{"compound": "rhombohedral LaCuAl₄Ge₂", "space_group": "R3̄m", "method": "r²SCAN", "mean atomic volume [Å³/atom]": 19.8}
{"compound": "trigonal Nb₂W₃Mo₄", "space_group": "P3̄m1", "method": "r²SCAN", "mean atomic volume [Å³/atom]": 16.2}
{"compound": "tetragonal Sc₂Rh₅SnB₂", "space_group": "P4/mbm", "method": "r²SCAN", "mean atomic volume [Å³/atom]": 13.8}
{"compound": "orthorhombic Y₇PdSe₅", "space_group": "Cmcm", "method": "r2SCAN+rVV10", "mean atomic volume [Å³/atom]": 24.6}
{"compound": "monoclinic Y₂Cu₂P₃", "space_group": "C2/m", "method": "r²SCAN", "mean atomic volume [Å³/atom]": 17.9}
{"compound": "tetragonal VFe₄Ni₁₅", "space_group": "P4/mmm", "method": "r²SCAN", "mean atomic volume [Å³/atom]": 10.9}
{"compound": "tetragonal Ta₆MoCr", "space_group": "I4/mmm", "method": "r²SCAN", "mean atomic volume [Å³/atom]": 17.0}
{"compound": "CaGa2Sb2", "space_group": "R-3m", "method": "r2SCAN+rVV10", "mean atomic volume [Å³/atom]": 27.5}
{"compound": "C13H20Br2N4Ni", "space_group": "P-1", "method": "r2SCAN+rVV10", "mean atomic volume [Å³/atom]": 9.7}
{"compound": "rhombohedral Ca₄Mg₃In", "space_group": "R3̄m", "method": "r²SCAN", "mean atomic volume [Å³/atom]": 30.2}
{"compound": "Zr2NbGa", "space_group": "P4/mmm", "method": "r²SCAN", "mean atomic volume [Å³/atom]": 19.4}
{"compound": "Rb3LaCe2Se6", "space_group": "C2/m", "method": "r2SCAN+rVV10", "mean atomic volume [Å³/atom]": 33.2}
{"compound": "triclinic C₁₄H₁₇N₅OS₂Zn", "space_group": "P1̄", "method": "r2SCAN+rVV10", "mean atomic volume [Å³/atom]": 10.3}
{"compound": "RhIr5Ga6", "space_group": "Cmmm", "method": "r²SCAN", "mean atomic volume [Å³/atom]": 13.8}
{"compound": "SrNiAl4Si2", "space_group": "P4/mmm", "method": "r²SCAN", "mean atomic volume [Å³/atom]": 17.6}
{"compound": "cubic Ba₃BiO", "space_group": "Pm3̄m", "method": "r2SCAN+rVV10", "mean atomic volume [Å³/atom]": 31.7}
{"compound": "tetragonal Nb₄WSi₃", "space_group": "I4/mcm", "method": "r²SCAN", "mean atomic volume [Å³/atom]": 15.6}
{"compound": "monoclinic K₃Bi₂ScSe₆", "space_group": "C2/m", "method": "r2SCAN+rVV10", "mean atomic volume [Å³/atom]": 28.6}
{"compound": "Rb3Ca2Br6F", "space_group": "I4/mmm", "method": "r2SCAN+rVV10", "mean atomic volume [Å³/atom]": 34.5}
{"compound": "cubic YZrW₄", "space_group": "F4̄3m", "method": "r²SCAN", "mean atomic volume [Å³/atom]": 19.2}
{"compound": "rhombohedral KOsCl₆", "space_group": "R3̄", "method": "r2SCAN+rVV10", "mean atomic volume [Å³/atom]": 24.9}
{"compound": "orthorhombic NbPd₂", "space_group": "Immm", "method": "r²SCAN", "mean atomic volume [Å³/atom]": 15.6}
{"compound": "orthorhombic HfPd₆Pt₅", "space_group": "Immm", "method": "r²SCAN", "mean atomic volume [Å³/atom]": 15.4}
{"compound": "orthorhombic Cs₂LiPuI₅", "space_group": "Cmc2₁", "method": "r2SCAN+U", "mean atomic volume [Å³/atom]": 46.6}